Calculations on Sr₂Ru₂As₂N in C2/m, No. 12 with r2SCAN+SOC yield a density of states within about 0.4 eV of the Fermi level of 0.475 states/eV per atom.
With PBEsol, we obtain for Pb_Nb in D022 niobium trialuminide (substituted fraction x = 1/9) a density of states within about 0.4 eV of the Fermi level of 0.296 states/eV per atom.
Calculations on Ge_Sb in BiSbAs₂ in R3m, No. 160 (substituted fraction x = 1/7) with LDA yield a density of states within about 0.4 eV of the Fermi level of 0.198 states/eV per atom.
With MS-B86bl, we obtain for Pt₄AlGa in Pmc2₁, No. 26 a density of states within about 0.4 eV of the Fermi level of 0.410 states/eV per atom.
With HSE06, we obtain for Cl_Se (site 1 of 2) in Sc₈As₃PSe₄ in R3̄m, No. 166 (substituted fraction x = 1/8) a density of states within about 0.4 eV of the Fermi level of 0.337 states/eV per atom.
With r2SCAN+SOC, we obtain for a neutral In vacancy (site 2 of 4) in In4N3P in P3m1 (32-atom cell) a density of states within about 0.4 eV of the Fermi level of 0.240 states/eV per atom.
Calculations on neutral V_W in WMo₂CrN₄ in P6̄m2, No. 187 (periodic cell with 32 atoms) with r²SCAN yield a density of states within about 0.4 eV of the Fermi level of 0.492 states/eV per atom.
Calculations on Bi_Se (site 4 of 4) in 4H-niobium diselenide (substituted fraction x = 1/24) with BEEF-vdW (remark: doubtful: the average over energy may be far from the value at the Fermi level itself, and can even change the other way) yield a density of states within about 0.4 eV of the Fermi level of 0.764 states/eV per atom.
Calculations on neutral Znᵢ in Mg₁₄ZnGa in P6̄m2, No. 187 (periodic cell with 48 atoms) with PBEsol yield a density of states within about 0.4 eV of the Fermi level of 0.389 states/eV per atom.
Calculations on S_N (next to 1 Hf, 1 Ti and 4 Zr) in Hf₂ZrTiN₄ in P4mm, No. 99 (substituted fraction x = 1/16) with r2SCAN-L yield a density of states within about 0.4 eV of the Fermi level of 0.385 states/eV per atom.
With OFR2, we obtain for SrMg4La5 in P4/mmm a density of states within about 0.4 eV of the Fermi level of 1.194 states/eV per atom.
Calculations on Ru_Mo in molybdenum monoboride in C2/c, No. 15 (substituted fraction x = 1/14) with r2SCAN-L yield a density of states within about 0.4 eV of the Fermi level of 0.452 states/eV per atom.
With r2SCAN+rVV10, we obtain for Ag₃Te₂ in P2, No. 3 a density of states within about 0.4 eV of the Fermi level of 0.472 states/eV per atom.
Calculations on PuOsB₂ in Pnma, No. 62 with HISS yield a density of states within about 0.4 eV of the Fermi level of 0.176 states/eV per atom, a spin polarisation near the Fermi level of 23.40 % and a largest spin moment on one atom of 4.357 μB.
With r2SCAN+SOC, we obtain for a neutral Ti-on-Ir antisite in TiIrO4 in Pmn21 (48-atom cell) a density of states within about 0.4 eV of the Fermi level of 0.256 states/eV per atom.
Calculations on Al_Ga (site 3 of 3) in Sr₂Ir₃AgGa₄ in C222, No. 21 (substituted fraction x = 1/12) with r²SCAN yield a density of states within about 0.4 eV of the Fermi level of 0.442 states/eV per atom.
With r²SCAN, we obtain for Zr substituting for Nb in Nb2GaC MAX phase in P63/mmc (1 in 16) a density of states within about 0.4 eV of the Fermi level of 0.383 states/eV per atom.
Calculations on neutral In_Ca in CaPdIn₅ in P4/mmm, No. 123 (periodic cell with 28 atoms) with r2SCAN+SOC yield a density of states within about 0.4 eV of the Fermi level of 0.368 states/eV per atom.
Calculations on Si_Ir in Nb₃Ir in Pm3̄n, No. 223 (doped with 12.5% silicon) with TM yield a density of states within about 0.4 eV of the Fermi level of 0.744 states/eV per atom.
Calculations on a neutral In vacancy (site 1 of 3) in In5Sn2 in C2/m (28-atom cell) with r²SCAN yield a density of states within about 0.4 eV of the Fermi level of 0.453 states/eV per atom.
Calculations on MnAu₄Zn₃ in P4/mmm, No. 123 with r2SCAN-L (remark: not the ground state) yield a density of states within about 0.4 eV of the Fermi level of 0.313 states/eV per atom, a spin polarisation near the Fermi level of -14.88 % and a largest spin moment on one atom of 4.028 μB.
With HSE06, we obtain for Au substituting for V in L10 VIr in P4/mmm (1 in 16) a density of states within about 0.4 eV of the Fermi level of 0.712 states/eV per atom.
With LDA, we obtain for ScNbRuRh in F4̄3m, No. 216 a density of states within about 0.4 eV of the Fermi level of 0.824 states/eV per atom.
Calculations on P substituting for C (next to 3 Mo and 3 Nb) in Nb2Mo2AlC3 in P63/mmc (16.7% P) with r²SCAN yield a density of states within about 0.4 eV of the Fermi level of 0.515 states/eV per atom.
Calculations on Ge_Co in Co₂FeAl in Fm3̄m, No. 225 (substituted fraction x = 1/16) with HSE06 yield a density of states within about 0.4 eV of the Fermi level of 0.156 states/eV per atom, a spin polarisation near the Fermi level of 43.64 %, a net spin moment of the cell of 45 μB and a largest spin moment on one atom of 3.268 μB.
Calculations on neutral Rh_W (site 3 of 3) in W₃Rh₅ in Amm2, No. 38 (periodic cell with 32 atoms) with mBEEF yield a density of states within about 0.4 eV of the Fermi level of 0.743 states/eV per atom.
With rVV10, we obtain for a neutral Mo vacancy (site 2 of 2) in VMo2TaS8 in Pmm2 (24-atom cell) (remark: doubtful: the cell, or its vacuum, may be too small for this result) a density of states within about 0.4 eV of the Fermi level of 0.427 states/eV per atom.
With HISS, we obtain for Pt₂Se₃Te in P1, No. 1 a density of states within about 0.4 eV of the Fermi level of 0.182 states/eV per atom.
Calculations on In_Ga in BaAu₂GaGe in Cmme, No. 67 (substituted fraction x = 1/6) with HSE06 yield a density of states within about 0.4 eV of the Fermi level of 0.414 states/eV per atom.
With PBEsol, we obtain for In_Mg in Ba₂Mg₃Zn in R3̄m, No. 166 (substituted fraction x = 1/12) a density of states within about 0.4 eV of the Fermi level of 0.863 states/eV per atom.
With rev-vdW-DF2, we obtain for Al substituting for Ge in Sn2GeSi2 in C2/m (1 in 6) a density of states within about 0.4 eV of the Fermi level of 0.151 states/eV per atom.
With HSE06, we obtain for La_Sr (next to 12 Al, 1 Ca and 3 Sr) in Sr₃CaAl₈ in Cm, No. 8 (substituted fraction x = 1/9) a density of states within about 0.4 eV of the Fermi level of 0.428 states/eV per atom.